1. Cu<sub>2</sub>Te<sub>2</sub>O<sub>5</sub>Cl<sub>2</sub> (P-4, No. 81): r2SCAN shifted to the HSE06 gap refractive index at long wavelengths 1.99, electronic permittivity 3.95, refractive index at 589 nm 2.05, birefringence at long wavelengths 0.122, birefringence at 589 nm 0.140, Abbe number 21
2. potassium lutetium pyrophosphate (P2<sub>1</sub>/c, No. 14): r2SCAN shifted to the HSE06 gap refractive index at long wavelengths 1.57, electronic permittivity 2.47, refractive index at 589 nm 1.58, birefringence at long wavelengths 0.015, birefringence at 589 nm 0.017, Abbe number 75
3. Na<sub>5</sub>Fe<sub>3</sub>F<sub>14</sub> (P2<sub>1</sub>/c, No. 14): r2SCAN+U shifted to the HSE06 gap refractive index at long wavelengths 1.46, electronic permittivity 2.13, refractive index at 589 nm 1.47, birefringence at long wavelengths 0.013, birefringence at 589 nm 0.014, Abbe number 43
4. Na<sub>4</sub>SeO<sub>5</sub> (P-1, No. 2): r2SCAN shifted to the HSE06 gap refractive index at long wavelengths 1.67, electronic permittivity 2.79, refractive index at 589 nm 1.70, birefringence at long wavelengths 0.054, birefringence at 589 nm 0.061, Abbe number 34